First-principles data

| crystal | space group | theory | result |
|---|---|---|---|
| WVFeO$_7$ | R3, #146 | r2SCAN+U | density 3.80 g/cm³ |
| B2 MgTm | Pm-3m, #221 | GGA-PBE | density 6.07 g/cm³; energy above competing phases -6 meV/atom; states at Fermi level 1.28 per eV per atom |